Simulation summary

r²SCAN run on amorphous InGaZnO4 of low density (5.24 g/cm³), Zn atom (bonded to 4 O; 2.54 Å from the defect) at interstitial H (charge -1; as a hydroxyl; nearest metals Zn at 2.5 Å, In at 2.7 Å, Zn at 2.7 Å, Ga at 3.0 Å and Zn at 3.2 Å) (remark: not checked against measurements; a learned potential made the glass; metals trap two of the electrons, and in HSE06 such forms are almost never as stable as charge +1; includes a lasting rearrangement of the glass; without the cell's charged background, about 0.2 eV higher per unit of positive charge; with the core hole its sign may differ) finished: Zn 1s binding energy shift without final-state effects, relative to the Zn average in the defect-free film = -0.35 eV, Zn 1s binding energy shift in the initial-state approximation, relative to the same atom without the defect = 0.10 eV